DFT results

| compound | space group | method | imaginary part of the interband dielectric function at 0.5 eV | imaginary part of the interband dielectric function at 0.75 eV | imaginary part of the interband dielectric function at 1 eV | imaginary part of the interband dielectric function at 1.25 eV | imaginary part of the interband dielectric function at 1.5 eV | imaginary part of the interband dielectric function at 2 eV |
|---|---|---|---|---|---|---|---|---|
| Sc2AuZn2 | I4mm | DFT (r2SCAN) | 24 | 27 | 28 | 31 | 32 | 23 |
| Ca2MgPd4Sn3 | P-4m2 | DFT (r2SCAN) | 68 | 44 | 29 | 21 | 15 | 7.7 |